DFT results

[DFT-r2SCAN] LaMgZnGe2 in I-4m2: field gradient Vzz (La) = 6.39 ×10²¹ V/m², field gradient's asymmetry (La) = 0.00, quadrupole coupling size (La) = 31.8 MHz, highest NQR line (La) = 6.82 MHz, field gradient Vzz (Mg) = -0.51 ×10²¹ V/m², field gradient's asymmetry (Mg) = 0.00
[DFT-r2SCAN] MgRh3Sn2 in No. 65: field gradient Vzz (Mg) = -0.98 ×10²¹ V/m², field gradient's asymmetry (Mg) = 0.41, quadrupole coupling size (Mg) = 4.74 MHz, highest NQR line (Mg) = 1.38 MHz, field gradient Vzz (Sn) = -2.33 ×10²¹ V/m², field gradient's asymmetry (Sn) = 0.05
[DFT-r2SCAN] La6Ga5Al in No. 71: field gradient Vzz (Al) = -0.15 ×10²¹ V/m², field gradient's asymmetry (Al) = 0.42, quadrupole coupling size (Al) = 0.531 MHz, highest NQR line (Al) = 0.154 MHz
[DFT-r2SCAN] Cr4SnGeN2 in No. 187: field gradient Vzz (Sn) = -22.3 ×10²¹ V/m², field gradient's asymmetry (Sn) = 0.00, field gradient Vzz (Ge) = -14.8 ×10²¹ V/m², field gradient's asymmetry (Ge) = 0.00, quadrupole coupling size (Ge) = 70.3 MHz, highest NQR line (Ge) = 11.7 MHz